First-principles data

Calculations on MnLu$_{2}$Se$_{4}$ (space group #227) with r2SCAN+rVV10 yield an electrons per atom (filled shells, Lu 5d) of 1.9, an electrons per atom (filled shells, Lu 4f) of 14, a band centre from the valence band top (filled shells, Lu 4f) of -4.33 eV, an electrons per atom (filled shells, Mn 3d) of 5.3, a band centre from the valence band top (filled shells, Mn 3d) of -2.78 eV and an electrons per atom (filled shells, Se 4p) of 4.8. Calculations on CrTlO$_{4}$Br (space group #12) with r2SCAN shifted to the HSE06 gap yield a refractive index at 589 nm (along b) of 2.25, a refractive index at 589 nm (at 27° from c) of 2.31 and a refractive index at 589 nm (at 52° from a) of 2.38. Calculations on Al$_{2}$Ga$_{5}$Zn$_{4}$ (space group #12) with r2SCAN yield a width of hyperbolic range of 0.00 eV and a mean interband ε2 from 800 to 2500 nm of 87. With r2SCAN, we obtain for K$_{4}$O$_{2}$F$_{6}$ (space group #2) an electrons per atom (filled shells, K 3p) of 6.0, a band centre from the valence band top (filled shells, K 3p) of -9.91 eV, an electrons per atom (filled shells, O 2p) of 3.3, a band centre from the valence band top (filled shells, O 2p) of -8.13 eV, an electrons per atom (filled shells, F 2p) of 5.7 and a band centre from the valence band top (filled shells, F 2p) of -1.05 eV. With r2SCAN, we obtain for Sn$_{2}$Ag$_{2}$Sr$_{2}$Ba (space group #166) a resistivity times mean free path along worst axis of 223 ×10⁻¹⁶ Ω m². Calculations on V5WMo2 (space group Pbam) with r2SCAN yield a permittivity at 633 nm (ε1) of -4.3 and a permittivity at 633 nm (ε2) of 32. With r2SCAN+rVV10, we obtain for C$_{2}$H$_{2}$KN$_{9}$ (space group #14) a shear modulus of 7.3 GPa, a Young's modulus of 19.7 GPa, a Poisson ratio of 0.35, a density of 1.97 g/cm³, a hydrostatic bulk modulus of 18.8 GPa and a universal anisotropy index of 6.0. Calculations on Cu$_{4}$CaSb$_{2}$ (space group #166) with r2SCAN yield a mean Bader basin volume (Ca) of 14.5 Å³, a mean Bader basin volume (Cu) of 13.5 Å³ and a mean Bader basin volume (Sb) of 29.8 Å³.